Computed values

The reaction H2 → H* + H* (dissociative adsorption) on bare cubic TaN(100), distorted (1.54 nm² cell) was studied in transition-state theory on rev-vdW-DF2//r2SCAN+rVV10 (remark: r2SCAN+rVV10 missed its lab check on barriers; its electronic state is in doubt; other bonds change too; the ideal slab's distortion is peculiar to this cell), where its log10 r (r in s⁻¹ per free site), from the gas phase at 1 Torr and 100 °C equals -0.1, its log10 r (r in s⁻¹ per free site), from the gas phase at 1 Torr and 200 °C equals 0.7, its log10 r (r in s⁻¹ per free site), from the gas phase at 1 Torr and 300 °C equals 1.2 and its log10 r (r in s⁻¹ per free site), from the gas phase at 1 Torr and 400 °C equals 1.6.
Within PBEsol, interstitial P in 3C-SiC in F-43m (charge +1) (remark: from a small supercell, whose images affect the defect strongly) is found to have a minimum principal value of the onsite force-constant tensor Φii of the phosphorus atom of 14.6 eV/Å², an on-site force constant of P along the intermediate principal axis of 22.6 eV/Å² and a largest eigenvalue of the on-site force-constant matrix of P of 25.6 eV/Å².
Within r²SCAN, TiO2 in I41/amd (anatase structure, in tension along [100], other stresses relaxed) is found to have a Young's modulus E in the linear elastic regime of 244 GPa.
Within LAK on r2SCAN geometries, anatase TiO2 (I41/amd) containing 4.6×10²⁰ cm⁻³ substitutional Ta on Ti sites (1.56% site fraction) (periodic neutral impurities, r2SCAN lattice of the undoped host, spin-orbit coupling neglected) (remark: not checked against measurements) is found to have a number of free electrons donated by each dopant atom of 1.
Within ωB97M-V//ωB97X-D3(BJ), the production of OAc⁻ plus Co(OAc)2 by dissociative attachment of a free electron to vapor-phase Co(OAc)3 (remark: not checked against measurements) is found to have a thermodynamic threshold energy at 0 K of -1.01 eV.
An Ag_{Zn} center in cubic magnesium zinc selenide MgZn3Se4 in P-43m, #215 (alloy with an ordered atomic arrangement) was studied in r²SCAN (remark: this charge state isn't settled), where its nearest-neighbour Ag–Se distance, charge state +1 equals 2.57 Å and its Ag displacement from the ideal lattice site, charge state +1 equals 0.05 Å.
Within PBEsol on HSE06 geometries, a vanadium-for-Ge substitution in rutile GeO2 in P4_2/mnm, #136 (charge -1, spin 1, about D2h symmetry, nucleus: V with 6 O at 1.97 Å, part of the defect and with the most spin) is found to have a Voronoi spin population of the atom of 1.721 electrons.
Within r2SCAN+rVV10//rev-vdW-DF2, the reaction Ti(CH3CH(CH3)O)4* → Ti(CH3CH(CH3)O)3* + CH3CH(CH3)O* on Si-terminated C54-TiSi2(111) precovered with 7.7 Cl per nm² (periodic surface cell of 1.82 square nanometres) (remark: the same calculation in rev-vdW-DF2 missed its lab check on clean surfaces' barriers; the surface itself rearranges; an adsorbed state may be short-lived; the layer rearranges into a higher form than its reference, and a lower one may exist; may include a further rebuilding of the surface) is found to have an activation energy from the adsorbed reactant of 0.86 eV.
An ordered monolayer of the aminosilane C10H16F9NSi (O-H* + R-SiMe2(NMe2) → O-SiMe2R* + HNMe2, R = 1H,1H,2H,2H-perfluorohexyl) on α-quartz SiO2(0001) with 9.7 geminal silanols per nm² (2.44 molecules per nm², 2 per cell) was studied in optB88-vdW on rev-vdW-DF2 geometries (remark: this kind of calculation missed its lab check; such changes were mostly too negative), where its work function shift ΔΦ on coating (vacuum-level step, excluding band bending) equals -0.02 eV.
adsorbed Ni(C2H5)Cl + adsorbed H → adsorbed NiCl + adsorbed C2H6 on Al-terminated Ni2Al3(10-11) was studied in harmonic transition-state theory on optB88-vdW//rev-vdW-DF2 (remark: the same calculation in rev-vdW-DF2 missed its lab check on barriers; the saddle is only one stage's, and another may be higher; DFT didn't follow the whole path), where its log10 of the forward rate constant in s⁻¹ at 200 °C, per site at unit coverages equals 1.9, its log10 of the forward rate constant in s⁻¹ at 300 °C, per site at unit coverages equals 3.9, its log10 of the forward rate constant in s⁻¹ at 400 °C, per site at unit coverages equals 5.3 and its log10 of the reverse reaction rate per site in s⁻¹ at unit coverages and 300 °C equals 4.1.
Within optB88-vdW//rev-vdW-DF2, the reaction MoCp(CO)2(NO)* + H* → Mo(CO)2(NO)* + CpH* on Mo(111) (remark: this method puts whole depositions too far uphill; an adsorbate's ring lies on the surface, and has nearly left its metal) is found to have an energy of reaction with all species adsorbed separately of 0.50 eV.
The band of the antisymmetric N-H stretch of hydrogen-bonded NH2 bonded to Si (one mode per cell) at the reacting site after the step N-H* + Hf(NMe2)4 → N-Hf(NMe2)3* + HNMe2 on amorphous Si3N4 with 4.3 NH2/nm² and 4.3 NH/nm² (slab model with a cell area of 1.2 nm²) was studied in rev-vdW-DF2 (remark: one small patch, and a learned potential made the glass; the product may have lower forms), where its average length of the stretching bonds equals 1.018 Å.
A Si atom (bonded to 2 H, and to O and Hf of the surface) of intact adsorbed SiH2 on hydroxylated (-111) surface of monoclinic HfO2 with 2.3 terminal and 2.3 bridging OH groups per nm² (adsorbed at an areal density of 0.76/nm²) was studied in HSE06 ΔSCF on r2SCAN+rVV10 geometries (remark: its lab check passed, but had no case like this), where its Si 2p3/2 BE (vs. E_vac of the adsorbate-free surface, one-point calibration to experiment) equals 104.99 eV.
Si(OSiH3)3-OH + NH4⁺/F⁻ (aqueous Si–O cleavage, SiO2 cluster model) (associative route in 1 M pre-associated etchant with 3 extra explicit solvent waters) was studied in r2SCAN-D4/SMD//B3LYP-D4 (remark: this method missed its lab check; the change with temperature is unreliable), where its log10 of the per-bond transition state theory rate in s⁻¹ at 80 °C with 1 M preformed etchant complex equals 2.6.
Within rev-vdW-DF2, the reaction Al(CH3)* → Al* + CH3* on Al/Cu-terminated θ-CuAl2(101) is found to have an aluminum-carbon distance in the activated complex (bond being broken) of 2.40 Å, an imaginary frequency of the transition state (magnitude, rigid slab) of 129 1/cm, a net Bader charge of the adsorbate at the transition state of -0.30 e and a ZPE correction to Ea,fwd of -0.02 eV.
Within RPBE//rev-vdW-DF2, H2O* → OH* + H* on Rh(111) with 2.5 Me-amd per nm² (1.57 nm² cell, Me-amd: N,N'-dimethylacetamidinate) is found to have an activation energy from the adsorbed reactant of 1.28 eV and an Ea of the reverse step, with the products adsorbed apart as the reference of 0.92 eV.